{"compound": "monoclinic Sn3Ge2SiC2", "space_group": "Pm, No. 6", "method": "DFT (r2SCAN)", "remark": "doubtful: the cell and its end members may not have kept one structure", "mixing energy relative to Ge5SiC2 and Sn5SiC2 in the Pm structure [meV per atom]": 61.20}